First-principles data

PtZrSSe$_{3}$, sheet | DFT (r2SCAN) | average electron effective mass: 0.52 m_e
NaInO$_{2}$ (sodium indate) in R$\bar{3}$m, (0001) plane strained biaxially by +0.8% | GLLB-SC | average electron effective mass: 0.37 m_e
CuAgAl$_{2}$Se$_{4}$ (copper silver aluminum selenide) in I$\bar{4}$ | DFT-PBEsol | average electron effective mass: 0.11 m_e
K2YTe2F in Cmmm | DFT-PBEsol | average electron effective mass: 0.33 m_e
Zn$_{6}$Te$_{5}$Se in P31m | DFT (r2SCAN) | average electron effective mass: 0.13 m_e
ordered GaTe$_{0.25}$Se$_{0.75}$ in P3m1, P = 3 GPa | PBEsol+D3(BJ) | average electron effective mass: 0.29 m_e
VHgSe$_{2}$S, sheet, in the unit cell of HgPSe$_{2}$S | DFT (r2SCAN) | average electron effective mass: 0.84 m_e
BAl$_{2}$PAs$_{2}$ in Imm2 | DFT-PBEsol | average electron effective mass: 0.34 m_e
orthorhombic tridymite (silica) in C222$_{1}$, -1% [010] uniaxial strain | DFT (LDA) | average electron effective mass: 0.64 m_e [lab value: SiO2 (amorphous): electron mass 0.5 m_e (film, tunnelling effective mass, thermally grown thin oxide, Fowler-Nordheim tunnelling)]
SnGeSi$_{2}$O$_{8}$ in Pm | r2SCAN+D3(BJ)-ATM | average electron effective mass: 0.36 m_e
Lu$_{4}$Ti$_{3}$O$_{12}$ (lutetium titanium oxide) in R$\bar{3}$ | DFT (r2SCAN) | average electron effective mass: 1.45 m_e
w-boron nitride in P6$_{3}$mc, (11$\bar{2}$0) plane strained biaxially by +0.8% | DFT-PBE | average electron effective mass: 0.42 m_e